Formula  Symmetry  Case  Method  Density of states within about 0.4 eV of the Fermi level [states/eV per atom]
Ba-Pt-Au-Ga compound Ba2Pt3AuGa4  P-4m2  Pd_Pt center (4-fold site), 1/12 substitution  r2SCAN  0.516
Ta2MoZn  P4/mmm  Ga substituting for Zn, 1 in 8  HSE06  0.309